gas-phase reaction SnMe3(SiH3) → SnMe3 + SiH3 by PBE0-D3(BJ) → Sn-L bond length in the reactant (L = leaving ligand, bound through Si) 2.573 Å, total Wiberg-Mayer bond order to the dissociating ligand 0.94, relaxed bond stiffness (inverse compliance) of the bond being cleaved 133 N/m, QTAIM charge of the leaving ligand in the reactant -0.13 e, D_e (frozen fragment geometries) 286 kJ/mol